* otherwise H-covered Si(110), band of the Si-H stretch of SiH bonded to three Si (the higher in wavenumber of 2 such; one mode per cell) at the reacting site after the step SiH3CH3(g) → SiH3* + CH3* (at two bonded surface atoms (bare Si and bare Si)), 1.3 nm² cell: GGA-PBEsol (remark: the product may have lower forms) harmonic wavenumber 2101 cm-1
* 2H-MoS2, C_S-W_Mo complex, 2H polytype, at the measured lattice, charge 0, Cs symmetry, local vibrational mode: the 3rd highest of 3: GGA-PBEsol harmonic wavenumber 598 cm-1
* α-quartz SiO2(10-10) with a vicinal OH density of 7.6 per nm², band of the antisymmetric Si-C stretch of CH3 bonded to Si (mixed with the rock of CH3 bonded to Si; one mode per cell) at the reacting site after the step O-H* + SiMe3(NMe2) → O-SiMe3* + HNMe2, simulation cell of 1.3 nm²: rev-vdW-DF2 (remark: such values missed their lab check in r2SCAN+rVV10; the product may have lower forms; less sure, as it couples to atoms that were held) harmonic wavenumber 679 cm-1
* amorphous HfO2 slab bearing 6.7 OH per square nanometer of surface, band of the antisymmetric Hf-O stretch of O bonded to two Hf (mixed with the bend of OH bonded to two Hf; one mode per cell) at the reacting site after the step O-H* + HfCl4 → O-HfCl3* + HCl, simulation cell of 1.2 nm²: rev-vdW-DF2 (remark: such values missed their lab check in r2SCAN+rVV10; one small patch, and a learned potential made the glass; the product may have lower forms) harmonic wavenumber 775 cm-1